First-principles data

| Compound | Symmetry | System | lab value | Functional | Remark | Result |
|---|---|---|---|---|---|---|
| ditantalum silicide | I4/mcm, #140 | (100) surface plane, 15.3 Å thick | - | r²SCAN+SOC | - | mean density of states in a window of roughly ±0.2 eV centred on E$_{F}$ 0.633 states/eV per atom |
| SnAg$_{2}$Au | P4/mmm, #123 | - | - | LDA (VWN) | - | mean density of states in a window of roughly ±0.4 eV centred on E$_{F}$ 0.318 states/eV per atom |
| Ti$_{8}$C$_{2}$N | C2/m, #12 | - | - | LDA (VWN) | - | mean density of states in a window of roughly ±0.4 eV centred on E$_{F}$ 0.945 states/eV per atom |
| Li$_{2}$K$_{2}$SSe | P4mm, #99 | neutral sulfur-on-selenium antisite, supercell of 24 atoms | - | DFT-HSE06 | - | calculated max. energy gap near E$_{F}$ 3.806 eV; calculated E$_{LUMO}$ − E$_{HOMO}$ 3.806 eV |
| Ga$_{4}$NP$_{3}$ | Cm, #8 | phosphorus-site tellurium (site 6 of 6), site fraction 1/12 | - | DFT-HSE06 | - | calculated max. energy gap near E$_{F}$ 1.107 eV; calculated E$_{LUMO}$ − E$_{HOMO}$ 0.000 eV |
| cobalt distannide | I4/mcm, #140 | cobalt-site arsenic, site fraction 1/8 | - | vdW-DF2 | - | mean density of states in a window of roughly ±0.4 eV centred on E$_{F}$ 0.619 states/eV per atom |
| MoZnF$_{6}$ | R$\bar{3}$, #148 | (11$\bar{2}$0) surface plane, 13.0 Å thick | - | HSE12s | - | E$_{vac}$ − E$_{CBM}$ 6.00 eV |
| MoTiV$_{2}$O$_{8}$ | Cmm2, #35 | oxygen-site sulfur (site 3 of 4), site fraction 1/16 | - | DFT-r2SCAN | doubtful | spin polarization near the Fermi level 69.28 %; total magnetic moment per cell 6.074 Bohr magnetons |
| CoFe$_{5}$Mn$_{2}$ | R3m, #160 | (11$\bar{2}$0) surface plane, 4.8 Å thick | - | DFT-r2SCAN | - | calculated band gap 0.00 eV |
| AlGa5Te6 | Cm | - | - | HSE06+D3(BJ) | doubtful: the k-mesh, or the interpolation on it, may be too coarse | Hill-averaged shear modulus G$_{H}$ 22.18 GPa; E$_{VRH}$ 54.34 GPa |
| alpha-dibismuth tritelluride | - | tellurium-site sulfur (3-fold site), site fraction 1/21 | - | PET-OMAD-S+D3(BJ) (machine-learned potential) | - | energy of substitution -0.28 eV |
| Hf3S2SeTe3 | P31m | sheet, 2 layers | - | sX-LDA | doubtful: this k-mesh is coarse for a metal | ionization potential (IP) 5.12 eV |
| Ga$_{3}$AlCo$_{2}$Ir$_{4}$Hf$_{2}$Ti$_{4}$ | Fmm2, #42 | - | - | DFT-PBEsol | - | atomic volume 14.6 A^3/atom |
| Au$_{6}$Ba$_{2}$Ge$_{3}$ | P$\bar{6}$2m, #189 | (10$\bar{1}$0) surface plane, 20.5 Å thick | - | r²SCAN+SOC | - | mean density of states in a window of roughly ±0.2 eV centred on E$_{F}$ 0.383 states/eV per atom |
| delafossite silver indium oxide | R$\bar{3}$m, #166 | indium-site antimony, 14.3% Sb doping | undoped AgInO2 (R-3m): band gap = 2.0 eV | TASK | - | calculated max. energy gap near E$_{F}$ 0.744 eV; calculated E$_{LUMO}$ − E$_{HOMO}$ 0.744 eV |
| AlNaFr$_{2}$Cl$_{6}$ | Fm$\bar{3}$m, #225 | - | - | DFT-PBEsol | doubtful | m$_{h}$* (harmonic average over directions) 1.862 m_0 |
| ordered Zr$_{0.5}$Ti$_{0.5}$S$_{2}$ | - | zirconium-site niobium in a sheet, site fraction 1/6 | - | DFT-r2SCAN | doubtful | vacuum work function 5.58 eV |
| HgCaO$_{2}$ | P6$_{3}$/mmc, #194 | - | - | DFT (LDA) | - | calculated max. energy gap near E$_{F}$ 2.341 eV; calculated E$_{LUMO}$ − E$_{HOMO}$ 2.341 eV |
| Pb$_{3}$MgS$_{4}$ | R$\bar{3}$m, #166 | - | - | HISS | - | calculated max. energy gap near E$_{F}$ 0.967 eV; calculated E$_{LUMO}$ − E$_{HOMO}$ 0.967 eV |
| PtMg$_{2}$Sr | Cmcm, #63 | - | - | DFT-r2SCAN | - | unit-cell parameter a 4.340 angstrom; b-axis length 11.27 angstrom; length of lattice vector c 8.148 angstrom; calculated density 5.524 g/cm^3; ⟨d$_{NN}$⟩ 2.853 angstrom; minimum atomic pair distance r$_{min}$ 2.744 angstrom |
| ZnHg$_{2}$Cd$_{3}$Te$_{6}$ | P1, #1 | neutral zinc-on-cadmium antisite (site 2 of 3), supercell of 36 atoms | - | DFT-r2SCAN | - | calculated max. energy gap near E$_{F}$ 0.672 eV; calculated E$_{LUMO}$ − E$_{HOMO}$ 0.672 eV |
| HfSnS2Se2 | P3m1 | Sb substituting for Sn (next to 6 Se), 1 in 8 | - | HSE06+D3(BJ) | doubtful | total magnetic moment per cell 0.500 Bohr magnetons; highest spin moment of any atom 0.091 Bohr magnetons |
| CaMgTe2Mo2O12 | P-4 | - | - | DFT-HSE06 | doubtful: it includes the strain energy of another functional's geometry | formation energy referenced to the P21212 phases of MgTeMoO$_{6}$ and CaTeMoO$_{6}$ -2.334 meV/atom |
| TiSn$_{2}$O$_{4}$ | P4$_{2}$/mbc, #135 | tin-site platinum, site fraction 1/8 | - | vdW-DF-C09 | - | energy of substitution 4.44 eV |